Computed values

Q: What does DFT (r2SCAN) give for the (10-1) surface of X2-Y2SiO5 [C2/c] (ending in O over O and Y)?
A: The filled surface-state level above E_v is 0.42 eV, the unoccupied surface-state position below the conduction band edge is 0.21 eV and the directionally averaged tensile surface stress is 1.0 N/m.

Q: What does DFT (r2SCAN) give for NaSrBO3(0 1 0) [P2_1/c] (top layer Na, then O)?
A: The filled surface-state level above E_v is 0.36 eV and the directionally averaged tensile surface stress is 0.4 N/m.

Task: estimate the DFT (r2SCAN) result for the (100) surface of ZnAl2Se2S2 [C2] (ending in Se (out of SeS) over S (out of SeS) and ZnAl2).
Answer: filled surface-state level above E_v 0.98 eV and directionally averaged tensile surface stress 0.0 N/m

Task: estimate the DFT (r2SCAN) result for RbLiF2(0 1 0) [C2/c] (top layer 2 Li, then F).
Answer: filled surface-state level above E_v 0.27 eV and directionally averaged tensile surface stress 0.2 N/m

Q: What does r2SCAN+rVV10 give for MnAl2Te4(1 0 3) [I-42m] (top layer Te, then Al)?
A: The filled surface-state level above E_v is 0.12 eV and the directionally averaged tensile surface stress is 0.3 N/m.

Q: What does r2SCAN+U give for CaFeGaO4(0 1 0) [Cmcm] (top layer a half-occupied layer of O, then FeGa)?
A: The filled surface-state level above E_v is 0.87 eV and the directionally averaged tensile surface stress is 0.3 N/m.

Task: estimate the r2SCAN+rVV10 result for β-TeO2(1 0 0) [Pbca] (top layer Te, then O).
Answer: filled surface-state level above E_v 0.15 eV and directionally averaged tensile surface stress -0.4 N/m

Q: What does DFT (r2SCAN) give for Ba3Sb2O6(0 1 1) [P-1] (top layer Sb, then Ba)?
A: The filled surface-state level above E_v is 0.15 eV, the unoccupied surface-state position below the conduction band edge is 0.12 eV and the directionally averaged tensile surface stress is 0.0 N/m.

Task: estimate the DFT (r2SCAN) result for Ba5Ir2O10(0 1 0) [C222_1] (top layer Ba (out of Ba3Ir2), then O, 4 O, Ba2Ir2 (out of Ba3Ir2) and 2 O).
Answer: filled surface-state level above E_v 0.14 eV and directionally averaged tensile surface stress 0.3 N/m

Q: What does DFT (r2SCAN) give for the (0 0 1) face of hilgenstockite (Ca4O(PO4)2) (top layer a half-occupied layer of Ca2O6, then O)?
A: The filled surface-state level above E_v is 0.18 eV, the unoccupied surface-state position below the conduction band edge is 0.46 eV and the directionally averaged tensile surface stress is 0.7 N/m.

Task: estimate the DFT (r2SCAN) result for Rb2SiF6(1 1 0) [Fm-3m] (top layer 2 F, then Rb2SiF2).
Answer: filled surface-state level above E_v 0.42 eV, unoccupied surface-state position below the conduction band edge 0.16 eV and directionally averaged tensile surface stress 0.1 N/m

Task: estimate the DFT (r2SCAN) result for CuScOSe(1 0 2) [P4/nmm] (top layer CuO, then Se).
Answer: filled surface-state level above E_v 0.67 eV and directionally averaged tensile surface stress 1.5 N/m

Q: What does DFT (r2SCAN) give for Al4GeO8(7 1 -1) [C2/m] (top layer Al4GeO8, then Al4GeO8)?
A: The filled surface-state level above E_v is 1.21 eV, the unoccupied surface-state position below the conduction band edge is 0.14 eV and the directionally averaged tensile surface stress is -1.2 N/m.

Task: estimate the DFT (r2SCAN) result for triclinic CuWO4(1 0 1) [P-1] (top layer O, then O).
Answer: filled surface-state level above E_v 0.10 eV, unoccupied surface-state position below the conduction band edge 0.35 eV and directionally averaged tensile surface stress 0.4 N/m

Q: What does DFT (r2SCAN) give for BaZn2Si2O7(1 1 1) [Cmcm] (top layer Ba, then 2 O)?
A: The filled surface-state level above E_v is 0.14 eV and the directionally averaged tensile surface stress is -0.2 N/m.

Q: What does DFT (r2SCAN) give for Ba2ZnGe2O7(1 0 0) [P-42_1m] (top layer O, then Ba)?
A: The filled surface-state level above E_v is 0.55 eV and the directionally averaged tensile surface stress is 0.6 N/m.

Q: What does r2SCAN+rVV10 give for K4Ru2OCl10(1 0 1) [I4/mmm] (top layer a half-occupied layer of K, then 2 Cl)?
A: The filled surface-state level above E_v is 0.10 eV, the unoccupied surface-state position below the conduction band edge is 0.15 eV and the directionally averaged tensile surface stress is 0.0 N/m.

Task: estimate the r2SCAN+rVV10 result for anti-Ruddlesden-Popper Ca4Sb2O(1 0 1) [I4/mmm] (top layer a half-occupied layer of CaO, then Ca).
Answer: filled surface-state level above E_v 0.13 eV and directionally averaged tensile surface stress -0.1 N/m

Q: What does DFT (r2SCAN) give for Ti(AsO4)F(1 1 1) [C2/c] (top layer O, then F and AsO)?
A: The filled surface-state level above E_v is 1.08 eV and the directionally averaged tensile surface stress is 1.1 N/m.

Task: estimate the DFT (r2SCAN) result for the (210) surface of CsSrF3 [Pm-3m] (ending in half a plane of CsF over SrF2).
Answer: filled surface-state level above E_v 0.54 eV and directionally averaged tensile surface stress 0.3 N/m

Task: estimate the DFT (r2SCAN) result for LaCuOS(1 0 1) [P4/nmm] (top layer S, then CuO).
Answer: filled surface-state level above E_v 0.11 eV and directionally averaged tensile surface stress 0.9 N/m

Task: estimate the DFT (r2SCAN) result for wurtzite-derived β-CuGaO2(1 0 0) (top layer O, then Ga, O and Cu).
Answer: filled surface-state level above E_v 0.21 eV, unoccupied surface-state position below the conduction band edge 0.18 eV and directionally averaged tensile surface stress 0.7 N/m

Q: What does r2SCAN+rVV10 give for SnS(0 1 0) [P2_12_12_1] (top layer a half-occupied layer of Sn, then Sn)?
A: The filled surface-state level above E_v is 0.16 eV, the unoccupied surface-state position below the conduction band edge is 0.11 eV and the directionally averaged tensile surface stress is 0.0 N/m.

Q: What does r2SCAN+rVV10 give for the (101) surface of cristobalite-like GeSe2 [I-42d] (ending in half a plane of Se over Se and Ge)?
A: The filled surface-state level above E_v is 0.16 eV, the unoccupied surface-state position below the conduction band edge is 0.11 eV and the directionally averaged tensile surface stress is -0.3 N/m.

Task: estimate the r2SCAN+rVV10 result for C8H12MgN2O8(0 1 0) [P2_1/c] (top layer O (out of CO), then O, a half-occupied layer of H, C (out of CO), 2 C, 2 H, CH3ON, MgO2, CH3ON, 2 H, 2 C, CO, O, 2 H, O, CO and 2 C).
Answer: filled surface-state level above E_v 0.84 eV and directionally averaged tensile surface stress -0.9 N/m

Task: estimate the DFT (r2SCAN) result for Ca2V2O7(0 0 1) [P-1] (top layer O, then O and CaO).
Answer: filled surface-state level above E_v 0.22 eV and directionally averaged tensile surface stress 0.4 N/m

Task: estimate the DFT (r2SCAN) result for TlCuHfS3(0 1 1) [Cmcm] (top layer Cu, then S).
Answer: filled surface-state level above E_v 0.36 eV and directionally averaged tensile surface stress 0.1 N/m

Task: estimate the DFT (r2SCAN) result for orthorhombic cordierite Mg2Al4Si5O18(1 1 1) (top layer a half-occupied layer of O, then O).
Answer: filled surface-state level above E_v 2.02 eV, unoccupied surface-state position below the conduction band edge 1.04 eV and directionally averaged tensile surface stress 1.6 N/m

Q: What does r2SCAN+U give for low-temperature clinopyroxene LiCrSi2O6(1 1 0) (top layer 2 O, then 2 Cr)?
A: The filled surface-state level above E_v is 0.85 eV, the unoccupied surface-state position below the conduction band edge is 0.39 eV and the directionally averaged tensile surface stress is 0.7 N/m.

Task: estimate the DFT (r2SCAN) result for the (1 0 1) face of hafnon (HfSiO4) (top layer Hf, then 2 O).
Answer: filled surface-state level above E_v 0.76 eV, unoccupied surface-state position below the conduction band edge 0.89 eV and directionally averaged tensile surface stress -0.2 N/m

Task: estimate the DFT (r2SCAN) result for palmierite-type Ba3Nb2O8(10-11) [R-3m] (top layer a half-occupied layer of Ba, then Ba and O).
Answer: filled surface-state level above E_v 0.26 eV and directionally averaged tensile surface stress 0.1 N/m

Q: What does r2SCAN+U give for NiSb2F8(1 1 0) [C2/c] (top layer 2 F, then Sb)?
A: The filled surface-state level above E_v is 0.10 eV and the directionally averaged tensile surface stress is -0.1 N/m.